Formula & Space group & Method & Result \\
\hline
chalcopyrite copper aluminium disulphide & - & r2SCAN, quasi-harmonic to first order & α$_{V}$/3 at room temperature (r2SCAN) 8.3 10⁻⁶/K; average linear thermal expansion coefficient from 300 to 1000 K calculated with r2SCAN 9.4 10⁻⁶/K; mode-averaged Grüneisen parameter at room temperature calculated with the r²SCAN functional 1.10; r2SCAN thermal pressure coefficient at room temperature 2.14 MPa/K; α$_{a}$ (300 K, r2SCAN) 10.1 10⁻⁶/K; axial thermal expansivity along b at room temperature from r²SCAN 10.1 10⁻⁶/K \\
ZnSc$_{2}$S$_{4}$ thiospinel & - & r2SCAN, quasi-harmonic to first order & α$_{V}$/3 at room temperature (r2SCAN) 8.5 10⁻⁶/K; average linear thermal expansion coefficient from 300 to 1000 K calculated with r2SCAN 9.3 10⁻⁶/K; mode-averaged Grüneisen parameter at room temperature calculated with the r²SCAN functional 1.14; r2SCAN thermal pressure coefficient at room temperature 2.06 MPa/K \\
Rh$_{4}$SbTe$_{3}$ & P6$_{3}$/mmc, No. 194 & r2SCAN, quasi-harmonic to first order & α$_{V}$/3 at room temperature (r2SCAN) 12.6 10⁻⁶/K; average linear thermal expansion coefficient from 300 to 1000 K calculated with r2SCAN 13.0 10⁻⁶/K; mode-averaged Grüneisen parameter at room temperature calculated with the r²SCAN functional 2.49; r2SCAN thermal pressure coefficient at room temperature 5.12 MPa/K \\